We ran r2SCAN on wurtz-stannite Ag2CdSiS4 and found that its constant-volume temperature coefficient of the bandgap at 300 K is -0.35 meV/K, its explicit (electron-phonon) part of the zero-point shift of E_g is -97 meV and its phonon-induced band gap shift at 300 K (fixed lattice, including zero-point motion) is -165 meV.
We ran r2SCAN on IrSiS in P21/c, #14 and found that its constant-volume temperature coefficient of the bandgap at 300 K is -0.41 meV/K, its explicit (electron-phonon) part of the zero-point shift of E_g is -91 meV and its phonon-induced band gap shift at 300 K (fixed lattice, including zero-point motion) is -166 meV.
When chalcopyrite AgAlSe2 in I-42d is calculated with r2SCAN, the dE_g/dT at 300 K is -0.32 meV/K, the zero-point motion correction to the bandgap is -89 meV, the ΔE_g at 300 K relative to the static-lattice gap is -143 meV, the change in band gap from 0 to 300 K is -54 meV and the average high-frequency dielectric constant ε_∞ is 6.10.
We ran r2SCAN on ordered Mg0.125Zn0.875O in Cm, #8 and found that its dE_g/dT due to thermal expansion at 300 K is -0.02 meV/K, its band gap shift due to zero-point lattice expansion is -14 meV and its lattice-expansion term of the band-gap renormalisation at 300 K is -16 meV.
When YSc3O6 in P21/m is calculated with r2SCAN, the constant-volume temperature coefficient of the bandgap at 300 K is -0.25 meV/K, the explicit (electron-phonon) part of the zero-point shift of E_g is -400 meV and the phonon-induced band gap shift at 300 K (fixed lattice, including zero-point motion) is -425 meV.
When MgGa2SiN4 in I-42m, #121 is calculated with r2SCAN, the dE_g/dT at 300 K is -0.50 meV/K, the zero-point motion correction to the bandgap is -354 meV, the ΔE_g at 300 K relative to the static-lattice gap is -428 meV, the change in band gap from 0 to 300 K is -74 meV and the average high-frequency dielectric constant ε_∞ is 4.80.
We ran r2SCAN on ordered ZnTe0.25Se0.75 in P-43m, #215 and found that its dE_g/dT at 300 K is -0.38 meV/K, its zero-point motion correction to the bandgap is -65 meV, its ΔE_g at 300 K relative to the static-lattice gap is -146 meV, its change in band gap from 0 to 300 K is -81 meV and its average high-frequency dielectric constant ε_∞ is 6.80.
When InGa3O6 in Cm is calculated with r2SCAN, the dE_g/dT due to thermal expansion at 300 K is -0.08 meV/K, the band gap shift due to zero-point lattice expansion is -21 meV and the lattice-expansion term of the band-gap renormalisation at 300 K is -36 meV.